We ran r2SCAN on HSE06 geometries on Zn-site Mn in wurtzite zinc(II) oxide (charge +2, spin 3/2, about Cs symmetry, nucleus: Zn with 4 O at 1.93 to 2.04 Å, 3.33 Å from the atom with the most spin, mean of 2 alike) (remark: the isotropic part lacks core polarization) and found that its isotropic part of the zinc-67 hyperfine coupling is 3.19 MHz and its ⁶⁷Zn anisotropic hyperfine constant b (A∥ = a + 2b) is 0.39 MHz.

When a vacancy–Hf defect pair (V(Ga)–Hf(In)) in monoclinic IGZO (InGaZnO4) in P2/m, No. 10 (Ga and Zn ordered in rows, charge -1, spin 1/2, on the In site with 6 O at a mean 2.19 Å, about C1 symmetry, nucleus: Zn with 4 O at 1.95 to 2.00 Å, 1.96 Å from the atom with the most spin, the higher in isotropic coupling's size of 2 such) is calculated with r2SCAN on HSE06 geometries (remark: the isotropic part lacks core polarization), the isotropic part of the zinc-67 hyperfine coupling is -20.0 MHz and the ⁶⁷Zn anisotropic hyperfine constant b (A∥ = a + 2b) is -2.68 MHz.

We ran DD-PBE0 on HSE06 geometries on a H–Zn defect pair (H(i)–Zn(Si)) in diamond cubic silicon (charge 0, spin 1/2, about C1 symmetry, nucleus: Zn with 1 H at 1.75 Å and 3 Si at 2.33 to 2.39 Å, part of the defect, 2.39 Å from the atom with the most spin) (remark: probably depends on the cell's size; the isotropic part lacks core polarization) and found that its isotropic part of the zinc-67 hyperfine coupling is -15.8 MHz and its ⁶⁷Zn anisotropic hyperfine constant b (A∥ = a + 2b) is 8.97 MHz.